Simulation summary

With HSE12s+SOC, we obtain for a (110) slab of tetragonal V2MoPd (space group P4/mmm, No. 123) (10.8 Å thin film) a density of states within about 0.2 eV of the Fermi level of 0.623 states/eV per atom.

Calculations on tetragonal IrCoGa2 (space group P4/mmm, No. 123) with OFR2 yield a calculated band gap of 0.00 eV.

With AM05, we obtain for tetragonal HfTi5Zr2O2 (space group I4/mmm, No. 139) (remark: doubtful: it includes the strain energy of another functional's geometry) an energy of mixing from Hf3ZrO and Ti3ZrO in the Pm-3m structure of 13.01 meV/atom.

Calculations on a (11-20) slab of rhombohedral SrPbSe2 (space group R-3m, No. 166) (4.4 Å thin film) with HSE06 yield an electron affinity of 2.06 eV.

Calculations on a (0001) slab of rhombohedral EuOF (12.8 Å thin film) with PBEsol yield a density of states within about 0.2 eV of the Fermi level of 1.880 states/eV per atom, a spin polarisation near the Fermi level of 100 % and a largest spin moment on one atom of 6.061 μB.

With r2SCAN, we obtain for a (110) slab of cubic MgTaRuIr (space group F-43m, No. 216) (15.4 Å thin film) a mean distance to the nearest neighbour of 2.644 Å, a distance between the film's outermost nuclei of 14.10 Å and a shortest distance between two atoms of 2.559 Å.

With r2SCAN, we obtain for a (11-20) slab of hexagonal Ag3Al (space group P-6m2, No. 187) (5.8 Å thin film) a surface energy of 1.07 J/m2.

With r2SCAN, we obtain for a (11-20) slab of trigonal BaCuTeO6 (space group P312, No. 149) (7.7 Å thin film) a work function of 6.85 eV.

Calculations on P substituting for C (next to 4 Sn) in Sn2Si2CGe3 (space group Cmm2) (16.7% P) with PBEsol yield a lattice constant a of 7.988 Å, a lattice constant b of 15.63 Å, a lattice constant c of 5.547 Å, a mean distance from the doped site to its 4 nearest neighbours of 2.567 Å and a change in volume per atom of 1.818 %.

With WC, we obtain for a S substitutional on Te (5-fold site) in a sheet of InSbTe2 (site fraction 1/16) a density of states within about 0.4 eV of the Fermi level of 0.293 states/eV per atom.

With PBEsol, we obtain for the (001) surface of SrMg2Rh (space group Cmcm) (16.0 Å film) a work function of 3.32 eV.

Calculations on a Mn substitutional on Ru in cubic LaYRu4 (space group F-43m, No. 216) (site fraction 1/16) with r2SCAN yield a density of states within about 0.4 eV of the Fermi level of 1.099 states/eV per atom, a spin polarisation near the Fermi level of -4.42 % and a largest spin moment on one atom of 3.816 μB.

Calculations on an isolated sheet of monoclinic HfZrS2Se2 (space group Cm, No. 8) (number of layers: 2) with rev-vdW-DF2 yield a calculated smallest direct gap of 0.736 eV.

With r2SCAN, we obtain for cubic NdOs4P12 (space group Im-3, No. 204) a density of states within about 0.4 eV of the Fermi level of 0.419 states/eV per atom, a spin polarisation near the Fermi level of -0.99 % and a largest spin moment on one atom of 2.810 μB.

Calculations on a Sn substitutional on Tl (6-fold site) in orthorhombic Nb2Tl5S4Cl9 (space group Immm, No. 71) (site fraction 1/10) with SevenNet-l3i5 (machine-learned potential) yield a substitution energy of 0.31 eV.

With PBEsol, we obtain for tetragonal FeCo2Pt (space group I-4m2, No. 119) a lowest optical phonon at the zone centre (negative if imaginary) of 144.6 cm⁻¹.